First-principles data

## aqueous conversion of [Ni(C3H4N2)3(H2O)3]²⁺ (octahedral, triplet, ligand bound by 3 ring N, protonated at ring N ×3) to [Ni(C3H4N2)3(H2O)2]²⁺ (square pyramidal, triplet, ligand bound by 3 ring N, protonated at ring N ×3), balanced by liquid water; ligand, in any protonation state: imidazole
PBE0-D3(BJ)/SMD//B3LYP-D4 with no outer waters results
remark: not checked against measurements
standard Gibbs energy change at 25 °C: 8.8 kJ/mol

## EtSH adsorbed on Ge(110), with one H on each top Ge atom, molecular adsorption, coverage 0.74 nm⁻²
RPBE-D3//r²SCAN+rVV10 results
remark: not checked against measurements
adsorption energy (negative if bound): -0.30 eV

## aqueous-phase reaction between NH$_{2}$OH and Si(OH)$_{3}$(GeH$_{3}$) forming Si(OH)$_{3}$(ONH$_{2}$) and GeH$_{4}$, 1 M undissociated species in pure water, implicit solvent only
ωB97M-V/C-PCM//B3LYP-D4 results
remark: checked against only a few measurements
Gibbs energy of reaction at 25 °C: -98.8 kJ/mol

## hydroxylated (-111) face of monoclinic-phase HfO$_{2}$ with singly coordinated OH at 2.3 nm⁻² and bridging OH at 2.3 nm⁻², loss peak (mostly the O-H stretch of hydrogen-bonded OH bonded to two Hf) in the infrared difference spectrum (after less before, reacting groups only, field normal to the surface, 20 cm-1 line width) of the step O-H* + SiCl4 → O-SiCl3* + HCl, in-plane cell area of 1.3 nm²
r²SCAN+rVV10 results
remark: such values missed their lab check in r2SCAN+rVV10; the product may have lower forms
harmonic wavenumber: 3110 cm-1

## protonolysis reaction SiF$_{2}$(OH)$_{2}$(g) + H$_{2}$O(g) → SiF(OH)$_{3}$(g) + HF(g)
transition-state theory with Eckart tunneling on r²SCAN-D4//ωB97X-D3(BJ) results
remark: the same calculation in ωB97M-V missed its lab check on rates
log10 of the rate constant in cm³ molecule⁻¹ s⁻¹ (100 °C, high-pressure limit): -25.9
log10 of the rate constant in cm³ molecule⁻¹ s⁻¹ (200 °C, high-pressure limit): -23.6
log10 of the rate constant in cm³ molecule⁻¹ s⁻¹ (300 °C, high-pressure limit): -22.0
log10 of the rate constant in cm³ molecule⁻¹ s⁻¹ (400 °C, high-pressure limit): -20.9

## amorphous indium gallium oxide with an atomic In:Ga ratio of 3:1, O atom (bonded to 3 In and 1 Ga; 3.48 Å from the defect) at an O vacancy (charge 0; the missing O was bonded to 3 In; nearest metals In at 1.6 Å, In at 1.8 Å, In at 2.3 Å, Ga at 3.6 Å and In at 3.8 Å)
r²SCAN results
remark: such values missed their lab check; a learned potential made the glass
quadrupole coupling C_Q of ¹⁷O: 2.78 MHz
field-gradient asymmetry η: 0.74

## non-crystalline In$_{2}$O$_{3}$, O atom (bonded to 4 In at 2.16 to 2.38 Å), quenched structure 6, no defects
LAK on r²SCAN geometries results
remark: such values missed their lab check; a learned potential made the glass
quadrupole coupling C_Q of ¹⁷O: 2.66 MHz

## gaseous W(NtBu)(NMe2), name: (tert-butylimido)(dimethylamido)tungsten
binary-encounter-Bethe (BEB) theory on G0W0 levels//ωB97X-D3(BJ) results
remark: not checked against measurements; a ground state's spin is unsure
peak total electron-impact ionization cross section: 29.8 Å²
electron energy at the peak of the ionization cross section: 70 eV

## parallel bilayer of WSi$_{2}$N$_{4}$ sliding from AbBcBbA BcCaCcB to AbBcBbA CaAbAaC stacking, biaxially strained by -2%, stacking written from the bottom layer up, anion sites capitalized
rev-vdW-DF2 results
remark: not checked against measurements
lattice constant (fixed at the lone layer's with this strain): 2.851 Å
change in the electrostatic potential step (vacuum above minus below): -221.2 mV
switchable 2D polarization (half the magnitude of the change in the vertical dipole per area): 0.979 pC/m
peak interlayer shear stress: 426 MPa
2D elastic constant C11 of one layer: 628.9 N/m
2D elastic constant C12 of one layer: 194.5 N/m

## reaction IrCp(CO)2* → Ir(CO)2* + (Cp)* on Ir(211) precovered with 7.7 CO per nm², in-plane cell area 1.82 nm²
rev-vdW-DF2 results
remark: this method missed its lab check on clean surfaces' barriers; an adsorbate's ring lies on the surface, and has nearly left its metal; an adsorbed state may be short-lived; the saddle has no imaginary mode on a rigid slab
activation barrier from the adsorbed reactant: 0.06 eV

## hydroxylated (0001) surface of α-quartz SiO$_{2}$ (geminal silanols, 9.7 OH/nm²), ordered monolayer of the aminosilane C10H16F9NSi (O-H* + R-SiMe2(NMe2) → O-SiMe2R* + HNMe2, R = 1H,1H,2H,2H-perfluorohexyl), 2.44 molecules/nm², 2 per cell
rev-vdW-DF2 results
remark: this kind of calculation missed its lab check; such changes were mostly too negative
change in work function on coating (the step in the vacuum level, with no band bending): -0.03 eV

## gaseous SbH(NEtMe)2, name: bis(ethylmethylamido)hydridoantimony
binary-encounter-Bethe (BEB) theory on G0W0 levels//ωB97X-D3(BJ) results
remark: not checked against measurements
electron energy at the peak of the ionization cross section: 70 eV

## exchange reaction In(C$_{2}$H$_{5}$)$_{2}$(CH$_{3}$)(g) + Zn(C$_{2}$H$_{5}$)$_{2}$(g) → In(C$_{2}$H$_{5}$)$_{3}$(g) + Zn(C$_{2}$H$_{5}$)(CH$_{3}$)(g)
ωB97X-D3(BJ) results
In-C distance (new bond in the first product): 2.16 Å
In-C Mayer bond order (new bond in the first product): 0.98
Hirshfeld charge on the In in the first product: 0.57 e
Zn-C distance (new bond in the second product): 1.94 Å
Zn-C Mayer bond order (new bond in the second product): 1.01
Hirshfeld charge on the Zn in the second product: 0.48 e

## gaseous P(OH)(OiPr)2, name: hydroxydiisopropoxyphosphine
r²SCAN-D4//ωB97X-D3(BJ) results
remark: not checked against measurements
vertical ionization energy: 8.67 eV
adiabatic ionization energy: 7.58 eV
adiabatic electron affinity (the anion is in loosely held pieces): 0.27 eV
anion vertical detachment energy (the anion is in loosely held pieces): 1.51 eV

## alpha-Al$_{2}$O$_{3}$, pair made of Mg at the Al position and N at the O position, lowest-energy structure taken separately for each charge
DD-r²SCAN results
remark: not checked against measurements
transition level above valence band (+1/0): 2.37 eV
pressure coefficient of the transition level's height above the valence band (+1/0): -6 meV/GPa
pressure coefficient of the transition level's depth below the conduction band (+1/0): 56 meV/GPa

## Si(100)-(2×1), with one H on each dimer atom, those unreacted Si-H bonds that were held in place (7 per cell) around the step Si-H* + BCl3 → Si-BCl2* + HCl, 1.2 nm² cell
finite-field PBEsol results
remark: not checked against measurements; the product may have lower forms; each bond is taken as a local mode
summed infrared intensity of their stretches (after the step, field normal to the surface): 66 km/mol

## [Nb(O$_{2}$)$_{3}$(H$_{2}$O)$_{2}$]⁻(aq), roughly dodecahedral, singlet, ligand bound by 6 O; ligand, in any protonation state: peroxide
ωB97M-V/SMD//B3LYP-D4 with no outer waters results
HOMO energy: -8.861 eV
LUMO energy (may be a diffuse state): 0.792 eV
continuum solvation energy: -388.6 kJ/mol
dipole moment (about the center of mass): 13.28 D

## the reaction Ti(N(CH3)2)3(Cp)* → Ti(N(CH3)2)2(Cp)* + N(CH3)2* on Si-terminated C54-TiSi2(111) precovered with 7.7 CH3 per nm², 1.82 nm² cell
harmonic transition-state theory on optB88-vdW//rev-vdW-DF2 results
remark: the same calculation in rev-vdW-DF2 missed its lab check on clean surfaces' barriers; the surface itself rearranges; an adsorbed state may be short-lived; the barrier may be too high, as the path starts above the reactants' lowest state; the layer rearranges into a higher form than its reference, and a lower one may exist; may be too fast, as any rise to the separated fragments isn't counted
log10 of the forward rate constant in s⁻¹ (200 °C): -12.2
log10 of the forward rate constant in s⁻¹ (300 °C): -8.0
log10 of the forward rate constant in s⁻¹ (400 °C): -5.1

## a-InGaZnO (In:Ga:Zn = 5:1:6), In atom (bonded to 6 O; 2.83 Å from the defect) at interstitial H (charge -1; as a hydroxyl; nearest metals Zn at 2.6 Å, In at 2.7 Å, Ga at 2.8 Å, Zn at 2.8 Å and In at 2.8 Å)
LAK on r²SCAN geometries results
remark: such values missed their lab check, which had only other elements; a learned potential made the glass; it may ionize in a larger cell; metals trap two of the electrons, and in HSE06 such forms are almost never as stable as charge +1
quadrupole coupling C_Q of ¹¹⁵In: 203 MHz

## monoclinic ZrO2 (P21/c), Sb on Zr's site, net spin 1 μB at charge 0 and 0 μB at charge -1
HISS results
remark: one charge is never the lowest (negative U); such values missed their lab check
emission width at 0 K (electron capture at charge 0): 0.61 eV

## Si–C bond cleavage by aqueous HF$_{2}$⁻ in the low-k organosilicate cluster model Si(CH$_{3}$)(OH)$_{2}$-CH$_{3}$, associative pathway, 3 additional explicit waters, etchant concentration 1 mol/L
ωB97M-V/C-PCM//B3LYP-D4 results
remark: this method missed its lab check; the change with temperature is unreliable
log10 of the Eyring rate per bond in s⁻¹ (80 °C, 1 mol/L of etchant): -11.6

## platinum cluster containing 2 atoms, supported on rhodium(111), putative global minimum, unreacted with the surface
RPBE results
remark: the same calculation in r2SCAN+rVV10 missed its lab check
binding energy per atom against isolated adatoms (positive if bound): 0.14 eV
energy to detach one atom as an isolated adatom: 0.29 eV
energy per atom relative to the bulk metal: 0.63 eV
binding energy per atom against free atoms (positive if bound): 4.19 eV

## 4H-SiC, Li at the C position, polytype 4H, site C(k), defect charge +1, Li relaxed off-site (akin to interstitial + adjacent vacancy), defect density 1e20 cm^-3, scattering by free carriers excluded, direction-averaged
r²SCAN + T-matrix and Boltzmann transport results
remark: this method missed its lab check on dopants that give free carriers; the defect's scattering is probably a little low
lattice thermal conductivity at 300 K (with only the defect's force-constant change): 139 W/(m K)

## a-InGaZnO (In:Ga:Zn = 3:2:1), O atom (bonded to 2 In and 2 Ga; 2.59 Å from the defect) at an O vacancy (charge 0; the missing O was bonded to 1 In and 2 Ga; nearest metals In at 1.7 Å, Ga at 1.8 Å, Ga at 2.6 Å, Ga at 3.1 Å and In at 3.8 Å)
HSE06 on r²SCAN geometries results
remark: such values missed their lab check; a learned potential made the glass
quadrupole coupling C_Q of ¹⁷O: -3.29 MHz